The (010) surface of Ti5FeN6 (C2/m) (8.9 Å film) was studied in HSE06 hybrid DFT (remark: not the ground state), where its density of states within about 0.2 eV of the Fermi level equals 0.177 states/eV per atom, its spin polarisation near the Fermi level equals -5.85 % and its largest spin moment on one atom equals 3.533 μB.